DFT results

Compound & Space group & System & Functional & Remark & Result \\
\hline
amorphous SiO2 with 4.1 OH per nm² & - & surface O atom (bonded to Si, and to Si of the adsorbate; 0.3 Å below the adsorbate-free surface's top heavy atom; one of 2 alike) beside the adsorbed product of the step O-H* + O-SiCl3* → (O)2SiCl2* + HCl (earlier: SiCl4 binds at O-H and loses Cl as HCl), coverage 0.69 per nm² & r2SCAN on r2SCAN+rVV10 geometries & one small patch, and a learned potential made the glass; the surface is metastable, as it has a lower form; the product may have lower forms & ground-state QTAIM charge of O -1.61 e; Bader charge of O with the core hole (hole charge included) -0.90 e; peak-to-peak variation of the initial-state oxygen 1s shift among like atoms 0.24 eV \\
amorphous Si$_{3}$N$_{4}$ (NH$_{2}$: 4.3 nm⁻², NH: 4.3 nm⁻²) & - & O atom (bonded to C and Hf; accepting an H bond from N; one of 3 alike) of intact adsorbed Hf(OMe)4, adsorbate coverage of 0.86 per nm² & r2SCAN on r2SCAN+rVV10 geometries & one small patch, and a learned potential made the glass; the surface is metastable, as it has a lower form & ground-state QTAIM charge of O -1.24 e; Bader charge of O with the core hole (hole charge included) -0.71 e; core-hole-induced increase in the adsorbate's Bader electron count (overestimates CT) 0.14; peak-to-peak variation of the initial-state oxygen 1s shift among like atoms 0.18 eV \\
2H-MoS$_{2}$ & - & O-H pair (O$_\text{S}$–H$_\text{i}$), 2H polytype, at the measured lattice, charge +1, atom: O with 1 H at 0.98 Å, 3 Mo at 2.17 Å and 1 S at 2.76 Å, part of the defect & r²SCAN & - & O Bader charge q (ground state) -1.26 e \\
rhombohedral LaAlO3 & R-3c & interstitial H, charge +1, atom: O with 1 H at 0.98 Å, 2 Al at 1.97 to 2.07 Å and 4 La at 2.56 to 3.01 Å, 1.0 Å from the defect & r²SCAN & - & O Bader charge q (ground state) -1.48 e; shift in the QTAIM atomic charge of O from its value in the defect-free crystal 0.07 e \\
gaseous bis(hexafluoroacetylacetonato)palladium (Pd(hfac)2) & - & O atom (bonded to C and Pd; one of 4 alike), one molecule in free space & r2SCAN on r2SCAN+rVV10 geometries & - & ground-state QTAIM charge of O -1.06 e; Bader charge of O with the core hole (hole charge included) -0.67 e \\
Al$_{2}$O$_{3}$ (amorphous, 7.2 surface OH per nm²) & - & surface O atom (bonded to H and 2 Al; donating an H bond to O; 1.3 Å below the surface's top heavy atom) & r2SCAN on r2SCAN+rVV10 geometries & one small patch, and a learned potential made the glass; the surface is metastable, as it has a lower form & ground-state QTAIM charge of O -1.51 e; Bader charge of O with the core hole (hole charge included) -0.91 e \\
beta-Ga$_{2}$O$_{3}$ & C2/m & Ga-site Au (Au$_\text{Ga}$), Ga site (6 × O, 1.94–2.07 Å), q = +2 & r²SCAN & - & mean QTAIM charge q(O) of 6 atoms 2.0 Å from the centre of the defect -1.07 e; mean QTAIM charge q(Ga) of 2 atoms 3.1 Å from the centre of the defect 2.00 e; mean QTAIM charge q(Ga) of 2 atoms 3.2 Å from the centre of the defect 1.99 e; atoms-in-molecules (AIM) charge of one oxygen atom 3.4 Å from the defect's center -1.29 e; mean QTAIM charge q(Ga) of 4 atoms 3.4 Å from the centre of the defect 1.92 e \\
bixbyite In2O3 & Ia-3 & Li on In's site, charge 0, on the In site with 6 O at 2.13 to 2.23 Å & r²SCAN & - & q$_{Bader}$(O) at 2.1 Å from the defect centre (mean of 2 atoms, lower-valued of 2 distinct sets there) -1.29 e; mean Bader charge on the 2 O atoms in the higher-valued of 2 groups at 2.1 Å from the defect centre -0.74 e; mean QTAIM charge q(O) of 2 atoms 2.2 Å from the centre of the defect -1.28 e; mean QTAIM charge q(In) of 4 atoms 3.2 Å from the centre of the defect 1.93 e; mean QTAIM charge q(In) of 2 atoms 3.4 Å from the centre of the defect 1.88 e; mean QTAIM charge q(O) of 2 atoms 3.7 Å from the centre of the defect -1.28 e \\
ZnGaInO$_{4}$ & P2/m & Zn-site Al (Al$_\text{Zn}$), +1 charge state, Ga and Zn arranged in ordered rows & r²SCAN & - & atoms-in-molecules (AIM) charge of one oxygen atom 4.0 Å from the defect's center -1.30 e \\
clean Si(100)-p(2×2) surface with asymmetric dimers & - & O atom (bonded to N, and to Si of the surface) of intact adsorbed Co(CO)3(NO), adsorbate coverage of 0.85 per nm² & r2SCAN on r2SCAN+rVV10 geometries & less sure, as electrons probably drifted into a level that the hole pulls down & Bader charge of O with the core hole (hole charge included) -0.61 e; core-hole-induced increase in the adsorbate's Bader electron count (overestimates CT) 0.40 \\
wurtzite ZnO & P63mc & vacancy of O next to a vacancy of O, charge +2, atom: O with 4 Zn at 1.89 to 2.03 Å, 3.2 Å from the defect & r²SCAN & the vacancy's electrons may be shared out unevenly & O Bader charge q (ground state) -1.25 e; shift in the QTAIM atomic charge of O from its value in the defect-free crystal 0.02 e \\
baddeleyite-type HfO$_{2}$ & - & Hf-site Ir (Ir$_\text{Hf}$), charge state -3 & r²SCAN & - & Bader charge of one O atom 3.1 Å from the defect center (higher value of the 2 types at that distance) -1.23 e; mean QTAIM charge q(O) of 2 atoms 3.2 Å from the centre of the defect -1.30 e; atoms-in-molecules (AIM) charge of one hafnium atom 3.5 Å from the defect's center 2.64 e; atoms-in-molecules (AIM) charge of one oxygen atom 3.5 Å from the defect's center -1.36 e; mean QTAIM charge q(Hf) of 2 atoms 3.6 Å from the centre of the defect 2.64 e; atoms-in-molecules (AIM) charge of one oxygen atom 4.0 Å from the defect's center -1.30 e \\
monoclinic HfO2(010) between W(110) electrodes & - & O atom (bonded to 3 Hf at 2.09 to 2.27 Å and 1 W at 2.15 Å; 2.1 Å into the monoclinic HfO2(010) from the electrode's outer plane) in a stack & r²SCAN & one small model of the interface & ground-state QTAIM charge of O -1.37 e; electron gain Δn at the core-hole site (bands within ~1 eV of E$_{F}$) -0.01 \\
Mo3Si & Pm-3n & O trapped at a vacancy of Si, O next to 4 Mo, one Mo atom moved from its own site to a site of Si & r²SCAN & - & Bader charge on O -1.15 e; V$_{Bader}$(O) 9.2 Å3 \\
Si2N2O & Cmc21 & interstitial H, charge +1 & r²SCAN & - & atoms-in-molecules (AIM) charge of one oxygen atom 3.6 Å from the defect's center -1.63 e; atoms-in-molecules (AIM) charge of one nitrogen atom 3.7 Å from the defect's center -2.30 e \\
ordered Hf$_{0.5}$Zr$_{0.5}$O$_{2}$ & Pc & Si-O pair (Si$_\text{Hf}$–O$_\text{i}$), polar orthorhombic phase, Hf and Zr in alternate (001) planes, charge 0, atom: O with 1 O at 1.44 Å, 1 Si at 1.74 Å and 1 Zr at 2.80 Å, part of the defect & r²SCAN & - & O Bader charge q (ground state) -0.80 e \\